Computed values

[RPBE] ScSi (space group Cmcm, orthorhombic), chlorine displaced off-center from the silicon lattice site (remark: not checked against measurements): E_f − E_f,min for Cl sites, Sc-rich limit bounded by zero native defect formation energy = 0.00 eV, E_f − E_f,min for Cl sites, Si-rich limit bounded by zero native defect formation energy = 0.77 eV, formation energy relative to the most stable Cl site, at the midpoint of the chemical potential range = 0.00 eV